Relaxed structures from a DFT study of these cases:
- solid Bi(C8H18PS2)3 (C8H18PS2 has SMILES CC(C)CP(=S)([S-])CC(C)C); molecular crystal
- gaseous Bi(C8H18PS2)3 (C8H18PS2 has SMILES CC(C)CP(=S)([S-])CC(C)C)

They can include metastable forms, forms that only their symmetry keeps from distorting, and reference structures, such as a clean host or a free molecule. Many lattices were held, and may come from another functional.

The crystal (Bi(C8H18PS2)3), relaxed in rev-vdW-DF2 with the lattice free:
{"group": "P2_1/c", "cell": {"a": 13.878, "b": 10.758, "c": 27.579, "beta": 119.43}, "sites": [["Bi", "4e", 0.427, 0.204, 0.3305], ["C", "4e", 0.0025, 0.7092, 0.6946], ["C", "4e", 0.05, 0.2304, 0.7298], ["C", "4e", 0.0714, 0.0202, 0.5885], ["C", "4e", 0.0844, 0.5304, 0.5867], ["C", "4e", 0.0856, 0.1813, 0.7888], ["C", "4e", 0.09, 0.1349, 0.1521], ["C", "4e", 0.1104, 0.042, 0.7928], ["C", "4e", 0.1588, 0.0634, 0.1314], ["C", "4e", 0.1754, 0.2386, 0.4762], ["C", "4e", 0.1857, 0.5358, 0.107], ["C", "4e", 0.1906, 0.593, 0.0574], ["C", "4e", 0.2033, 0.7261, 0.4317], ["C", "4e", 0.2111, 0.0811, 0.4191], ["C", "4e", 0.2122, 0.1511, 0.1077], ["C", "4e", 0.2133, 0.6301, 0.1538], ["C", "4e", 0.2417, 0.2092, 0.4467], ["C", "4e", 0.3047, 0.5653, 0.5051], ["C", "4e", 0.3069, 0.722, 0.3256], ["C", "4e", 0.3104, 0.697, 0.4857], ["C", "4e", 0.3649, 0.7377, 0.7532], ["C", "4e", 0.3658, 0.2189, 0.4889], ["C", "4e", 0.3734, 0.6724, 0.2989], ["C", "4e", 0.4116, 0.7146, 0.4776], ["C", "4e", 0.4947, 0.6528, 0.3429], ["H", "4e", 0.0063, 0.5513, 0.0697], ["H", "4e", 0.0124, 0.6952, 0.2822], ["H", "4e", 0.0125, 0.1561, 0.6981], ["H", "4e", 0.0159, 0.0176, 0.051], ["H", "4e", 0.0212, 0.6905, 0.1973], ["H", "4e", 0.0266, 0.1793, 0.8487], ["H", "4e", 0.0275, 0.0731, 0.1533], ["H", "4e", 0.0344, 0.5089, 0.264], ["H", "4e", 0.0447, 0.2123, 0.1236], ["H", "4e", 0.0475, 0.5976, 0.6031], ["H", "4e", 0.0519, 0.0935, 0.5571], ["H", "4e", 0.0671, 0.0612, 0.6241], ["H", "4e", 0.08, 0.6586, 0.7216], ["H", "4e", 0.0857, 0.2308, 0.4472], ["H", "4e", 0.1217, 0.0757, 0.3893], ["H", "4e", 0.1322, 0.5828, 0.5713], ["H", "4e", 0.1325, 0.7231, 0.4394], ["H", "4e", 0.1366, 0.6757, 0.0416], ["H", "4e", 0.1391, 0.0079, 0.8355], ["H", "4e", 0.1473, 0.2015, 0.0715], ["H", "4e", 0.1583, 0.7122, 0.1382], ["H", "4e", 0.1622, 0.2305, 0.8185], ["H", "4e", 0.1623, 0.5257, 0.023], ["H", "4e", 0.175, 0.021, 0.7819], ["H", "4e", 0.1884, 0.6566, 0.3993], ["H", "4e", 0.1921, 0.1666, 0.9934], ["H", "4e", 0.1967, 0.1733, 0.5109], ["H", "4e", 0.201, 0.5864, 0.1867], ["H", "4e", 0.2053, 0.6815, 0.9151], ["H", "4e", 0.2187, 0.7338, 0.2947], ["H", "4e", 0.2222, 0.2194, 0.9143], ["H", "4e", 0.2249, 0.0114, 0.1668], ["H", "4e", 0.2314, 0.0087, 0.451], ["H", "4e", 0.2331, 0.5563, 0.512], ["H", "4e", 0.2477, 0.0396, 0.6245], ["H", "4e", 0.2559, 0.0596, 0.3964], ["H", "4e", 0.2619, 0.0981, 0.0937], ["H", "4e", 0.2663, 0.22, 0.1386], ["H", "4e", 0.2752, 0.622, 0.0688], ["H", "4e", 0.2913, 0.6767, 0.7376], ["H", "4e", 0.2949, 0.0025, 0.9729], ["H", "4e", 0.3128, 0.6573, 0.3579], ["H", "4e", 0.3176, 0.7361, 0.0177], ["H", "4e", 0.3383, 0.5808, 0.28], ["H", "4e", 0.339, 0.6866, 0.8453], ["H", "4e", 0.3797, 0.5415, 0.5443], ["H", "4e", 0.382, 0.199, 0.016], ["H", "4e", 0.3949, 0.1359, 0.5161], ["H", "4e", 0.3972, 0.7086, 0.948], ["H", "4e", 0.4292, 0.6296, 0.4607], ["H", "4e", 0.4372, 0.6752, 0.7697], ["H", "4e", 0.4572, 0.1156, 0.1757], ["H", "4e", 0.4679, 0.2422, 0.1366], ["H", "4e", 0.4986, 0.0868, 0.1249], ["P", "4e", 0.1627, 0.1998, 0.2224], ["P", "4e", 0.3548, 0.6917, 0.1907], ["P", "4e", 0.4597, 0.2397, 0.4606], ["S", "4e", 0.2297, 0.0582, 0.2782], ["S", "4e", 0.2766, 0.1692, 0.7317], ["S", "4e", 0.3786, 0.6702, 0.6469], ["S", "4e", 0.3978, 0.1247, 0.9014], ["S", "4e", 0.4651, 0.5499, 0.2094], ["S", "4e", 0.4892, 0.0777, 0.4312]]}

A free molecule (1 Bi, 24 C, 54 H, 3 P and 6 S atoms), relaxed in rev-vdW-DF2:
88
pbc="F F F"
H -4.778 -0.261 1.908
H -5.266 -0.862 0.301
H -3.573 -0.412 0.605
H -5.291 -4.046 2.273
H -6.235 -2.992 1.189
H -5.888 -2.471 2.855
H -0.261 -5.983 4.643
H -1.314 -4.665 5.218
H 0.455 -4.527 5.376
H 1.901 -4.288 3.232
H 1.1 -4.127 1.645
H 1.101 -5.7 2.49
H 3.791 -4.302 1.44
H 4.092 -2.556 1.635
H 5.341 -3.605 0.905
H 3.379 -4.224 -2.308
H 4.92 -4.602 -1.488
H 3.392 -5.282 -0.874
H 3.562 3.933 -3.286
H 3.812 2.346 -4.06
H 5.142 3.122 -3.157
H 4.91 3.394 -0.575
H 3.513 2.663 0.264
H 3.282 4.101 -0.759
H -0.587 2.316 -5.021
H 0.197 1.587 -3.6
H 1.182 2.419 -4.826
H 1.2 4.91 -5.027
H 0.169 5.925 -3.986
H -0.56 4.943 -5.284
H -5.274 2.487 1.842
H -5.41 2.429 0.066
H -5.323 4.002 0.907
H -1.671 3.591 1.951
H -3.049 3.052 2.942
H -3.105 4.641 2.132
H -3.797 -2.881 0.628
H -1.108 -4.613 2.729
H 2.581 -2.993 -0.308
H 2.498 2.092 -1.972
H 0.867 3.85 -2.782
H -3.098 1.886 0.765
H -3.03 -3.449 2.949
H -3.417 -1.792 3.479
H 0.591 -2.205 3.434
H -0.867 -2.399 4.421
H 4.515 -2.073 -2.132
H 5.254 -1.647 -0.569
H 5.192 0.967 -1.117
H 4.574 0.49 -2.721
H -2.118 3.689 -3.494
H -1.399 4.93 -2.434
H -2.71 4.689 -0.339
H -3.76 3.59 -1.271
S -1.195 0.135 2.423
S -0.917 -2.526 0.326
S 2.666 -0.014 0.888
S 1.655 -0.738 -2.267
S 0.143 2.919 -0.171
S -2.064 0.941 -1.825
C -4.461 -0.882 1.053
C -5.47 -2.999 1.982
C -0.356 -4.889 4.722
C 1.033 -4.609 2.631
C 4.255 -3.42 0.973
C 3.849 -4.388 -1.326
C 4.052 2.953 -3.172
C 3.836 3.154 -0.665
C 0.224 2.447 -4.284
C 0.228 4.958 -4.512
C -4.943 2.966 0.907
C -2.768 3.595 2.026
C -4.184 -2.319 1.498
C -0.269 -4.23 3.342
C 3.668 -3.169 -0.418
C 3.588 2.263 -1.885
C 0.07 3.779 -3.546
C -3.415 2.944 0.8
C -3.123 -2.402 2.604
C -0.396 -2.695 3.465
C 4.301 -1.912 -1.06
C 4.278 0.891 -1.734
C -1.274 3.898 -2.811
C -2.96 3.626 -0.508
P -1.414 -1.872 2.183
P 3.23 -0.432 -1.019
P -1.523 2.839 -1.33
Bi 0.031 0.102 -0.118

A free molecule (1 Bi, 24 C, 54 H, 3 P and 6 S atoms), relaxed in rev-vdW-DF2:
88
pbc="F F F"
H -2.669 -4.871 -4.514
H -3.07 -5.608 -2.945
H -1.451 -5.844 -3.65
H -2.651 -2.011 -1.965
H -3.771 -3.392 -2.038
H -3.341 -2.51 -3.526
H 4.25 0.708 -4.216
H 2.777 0.426 -5.182
H 4.072 -0.802 -5.143
H 4.535 -2.064 -2.913
H 3.458 -1.8 -1.512
H 4.597 -0.525 -2.012
H 4.385 3.908 -3.879
H 4.986 4.418 -2.28
H 3.669 5.323 -3.072
H 2.134 2.865 -4.138
H 1.103 2.499 -2.735
H 1.291 4.181 -3.278
H -0.053 4.701 3.556
H 1.47 4.627 4.483
H 0.129 3.527 4.887
H 2.965 2.506 4.271
H 2.529 1.236 3.092
H 1.564 1.443 4.574
H -3.92 2.611 2.776
H -2.311 2.282 2.095
H -2.495 3.491 3.387
H -3.112 1.122 6.216
H -4.383 1.975 5.302
H -2.892 2.831 5.76
H -3.013 -5.215 0.251
H -4.285 -4.006 0.572
H -3.75 -5.111 1.869
H -0.308 -3.51 2.252
H -0.654 -4.868 1.154
H -1.332 -4.866 2.804
H -1.381 -4.151 -1.809
H 2.317 0.063 -2.772
H 3.505 2.412 -2.075
H 0.348 2.424 2.656
H -1.553 1.329 4.27
H -2.053 -2.926 0.528
H -0.999 -2.792 -4.54
H 0.113 -3.999 -3.841
H 2.316 -2.796 -3.803
H 1.479 -1.572 -4.795
H 2.103 4.907 -0.953
H 3.605 4.203 -0.297
H 3.026 3.751 2.103
H 1.558 4.704 1.759
H -4.241 0.135 3.376
H -3.125 -0.63 4.538
H -2.669 -2.872 3.504
H -3.995 -2.445 2.39
S 0.74 -2.471 -0.852
S -0.596 -0.094 -2.874
S 2.511 1.011 0.224
S -0.271 2.92 -0.153
S -0.301 -0.656 2.619
S -2.893 -0.13 0.49
C -2.267 -5.117 -3.517
C -2.948 -2.883 -2.564
C 3.526 -0.059 -4.536
C 3.923 -1.314 -2.383
C 4.082 4.314 -2.901
C 1.822 3.222 -3.143
C 0.656 4.02 4.053
C 2.121 1.981 3.791
C -2.849 2.513 3.025
C -3.292 1.862 5.421
C -3.409 -4.515 1.005
C -1.082 -4.226 1.94
C -1.787 -3.853 -2.794
C 2.869 -0.722 -3.322
C 3.042 3.403 -2.239
C 1.209 2.98 3.073
C -2.64 1.443 4.099
C -2.333 -3.508 1.425
C -0.633 -3.222 -3.589
C 1.854 -1.792 -3.778
C 2.68 3.968 -0.856
C 1.941 3.677 1.907
C -3.18 0.066 3.68
C -2.896 -2.53 2.478
P 0.334 -1.9 -2.757
P 1.72 2.879 0.27
P -2.303 -0.801 2.319
Bi -0.154 0.11 -0.104
